DFT results

Q: What does DFT (r2SCAN) give for Cs₂PbSi (I4̄2d)?
A: The modulus of rigidity (G) is 7 GPa and the Young's modulus of elasticity is 17 GPa.

Q: What does DFT (r2SCAN) give for Mg₄Cu₁₅Ag₅CdZn₁₅ (R3̄m)?
A: The modulus of rigidity (G) is 33 GPa and the Young's modulus of elasticity is 89 GPa.

Q: What does DFT (r2SCAN) give for lithium triborate (P2₁)?
A: The modulus of rigidity (G) is 118 GPa and the Young's modulus of elasticity is 287 GPa.

Q: What does r2SCAN+rVV10 give for half-Heusler ZrRuTe?
A: The modulus of rigidity (G) is 68 GPa and the Young's modulus of elasticity is 178 GPa.

Task: estimate the r2SCAN+rVV10 result for AuAlO2 (Pna21).
Answer: modulus of rigidity (G) 31 GPa and Young's modulus of elasticity 85 GPa

Task: estimate the DFT (r2SCAN) result for CsZnF3 (P63/mmc).
Answer: modulus of rigidity (G) 31 GPa and Young's modulus of elasticity 80 GPa

Task: estimate the DFT (r2SCAN) result for Zr₂CoNiGeSb (I2₁2₁2₁).
Answer: modulus of rigidity (G) 86 GPa and Young's modulus of elasticity 215 GPa

Task: estimate the r2SCAN+U result for BaW₂O₆ (C2/m).
Answer: modulus of rigidity (G) 32 GPa and Young's modulus of elasticity 87 GPa

Task: estimate the DFT (r2SCAN) result for wurtzite-derived BeCN₂.
Answer: modulus of rigidity (G) 309 GPa and Young's modulus of elasticity 705 GPa

Q: What does DFT (r2SCAN) give for ReIrB (P63mc)?
A: The modulus of rigidity (G) is 184 GPa and the Young's modulus of elasticity is 471 GPa.

Task: estimate the DFT (r2SCAN) result for EuTa2O6 (Pnma).
Answer: modulus of rigidity (G) 84 GPa and Young's modulus of elasticity 210 GPa

Task: estimate the r2SCAN+rVV10 result for LiBeN (P4/nmm).
Answer: modulus of rigidity (G) 92 GPa and Young's modulus of elasticity 224 GPa

Task: estimate the r2SCAN+rVV10 result for Cu₂SeS (P4̄m2).
Answer: modulus of rigidity (G) 14 GPa and Young's modulus of elasticity 39 GPa

Q: What does DFT (PBEsol) give for HfTaN (P4/nmm)?
A: The modulus of rigidity (G) is 105 GPa and the Young's modulus of elasticity is 275 GPa.

Task: estimate the DFT (r2SCAN) result for LiSb3O8 (P21/c).
Answer: modulus of rigidity (G) 83 GPa and Young's modulus of elasticity 208 GPa

Task: estimate the DFT (r2SCAN) result for LaBiHf2O7 (P43).
Answer: modulus of rigidity (G) 77 GPa and Young's modulus of elasticity 194 GPa

Task: estimate the DFT (r2SCAN) result for ErMnCo (Imma).
Answer: modulus of rigidity (G) 31 GPa and Young's modulus of elasticity 85 GPa

Task: estimate the DFT (r2SCAN) result for Ti₂NbVW₂Zn (I4mm).
Answer: modulus of rigidity (G) 39 GPa and Young's modulus of elasticity 108 GPa

Q: What does DFT (r2SCAN) give for AgBi₂Cu₃O₇ (P2/m)?
A: The modulus of rigidity (G) is 19 GPa and the Young's modulus of elasticity is 55 GPa.

Task: estimate the DFT (r2SCAN) result for Lu₂Co₃Ga₉ (Cmcm).
Answer: modulus of rigidity (G) 77 GPa and Young's modulus of elasticity 191 GPa

Task: estimate the DFT (r2SCAN) result for Pd2OCl2 (I41/amd).
Answer: modulus of rigidity (G) 13 GPa and Young's modulus of elasticity 37 GPa

Task: estimate the r2SCAN+rVV10 result for Ca3SiO4Br2 (P-1).
Answer: modulus of rigidity (G) 21 GPa and Young's modulus of elasticity 55 GPa

Q: What does DFT (PBEsol) give for palladium triphosphide (Im3̄)?
A: The modulus of rigidity (G) is 60 GPa and the Young's modulus of elasticity is 156 GPa.

Task: estimate the DFT (r2SCAN) result for Ta₃WO (P4/mmm).
Answer: modulus of rigidity (G) 70 GPa and Young's modulus of elasticity 192 GPa

As measured, SiC (phase not stated) has a shear modulus of 200 GPa (ceramic) and a Young's modulus of 440 GPa (ceramic, highly dense).
Q: What does DFT (r2SCAN) give for SiC (Pnnm)?
A: The modulus of rigidity (G) is 188 GPa and the Young's modulus of elasticity is 439 GPa.

Task: estimate the r2SCAN+rVV10 result for NaGaBiSb3 (Pnma).
Answer: modulus of rigidity (G) 15 GPa and Young's modulus of elasticity 38 GPa

Task: estimate the DFT (PBEsol) result for RuRhAl₂ (Fm3̄m).
Answer: modulus of rigidity (G) 129 GPa and Young's modulus of elasticity 323 GPa

Task: estimate the DFT (r2SCAN) result for Nb₁₂Ge₃Sb (Fm3̄).
Answer: modulus of rigidity (G) 67 GPa and Young's modulus of elasticity 178 GPa

Task: estimate the DFT (r2SCAN) result for ReAlSi (P4/nmm).
Answer: modulus of rigidity (G) 182 GPa and Young's modulus of elasticity 430 GPa

Task: estimate the r2SCAN+rVV10 result for HgCd₃Se₄ (P6₃mc).
Answer: modulus of rigidity (G) 14 GPa and Young's modulus of elasticity 37 GPa

Task: estimate the r2SCAN+U result for Ra2U3O11 (Cm).
Answer: modulus of rigidity (G) 28 GPa and Young's modulus of elasticity 74 GPa

Task: estimate the r2SCAN+rVV10 result for PdSnS (P2₁3).
Answer: modulus of rigidity (G) 51 GPa and Young's modulus of elasticity 133 GPa